DFT results

POF₃/Mo(110) adsorption system by rev-vdW-DF2 (remark: this method missed its lab check on binding energies) → harmonic Gibbs free energy of adsorption at 10 Pa and 200 °C -0.54 eV, harmonic Gibbs free energy of adsorption at 10 Pa and 300 °C -0.29 eV, harmonic Gibbs free energy of adsorption at 10 Pa and 400 °C -0.05 eV